Calculated properties

According to r2SCAN+rVV10, the band of the Si-O stretch of OH bonded to Si (mixed with the bend of OH bonded to Si; motion of the slab's own bonds; 5 modes per cell) at the reacting site before the step O-H* + Hf(OEt)4 → O-Hf(OEt)3* + EtOH on α-cristobalite SiO2(101) with 4.9 single silanols per nm² (1.6 nm² cell) (remark: such values missed their lab check in r2SCAN+rVV10) has a harmonic freq. (intensity-weighted avg.) of 915 cm^-1 and a harmonic wavenumber after deuteration (H → D) of 873 cm^-1.